Computed values

With OFR2, we obtain for Na2SeS [P63mc] a ΔH_mix relative to NaSe (P63/mmc) and NaS (P63/mmc) of 8.494 meV atom⁻¹.